HSE06+D3 run on N in C2/m, No. 12, at a pressure of 1.5 GPa finished: ΔV/V = -18.20 %
HSE06+D3 run on CO2 in Pnma, at 3 GPa finished: ΔV/V = -19.45 %
HSE06 run on KTlI2 in R-3m, at 8 GPa finished: ΔV/V = -27.07 %
PBEsol run on MnIr3Al2 in P-3m1, No. 164, at a pressure of 15 GPa finished: ΔV/V = -5.148 %
r2SCAN run on Rh2Pt3Cu2 in R3m, No. 160, at a pressure of 16 GPa finished: ΔV/V = -5.629 %
HSE06 run on Ca4Zr3O10 in I4/mmm, No. 139, at a pressure of 2 GPa finished: ΔV/V = -1.266 %
r2SCAN run on HfTa3Nb3C7 in R3m, No. 160, at a pressure of 7.5 GPa finished: ΔV/V = -2.257 %
r2SCAN run on ZrTiGe in P-62m, at 10 GPa finished: ΔV/V = -6.700 %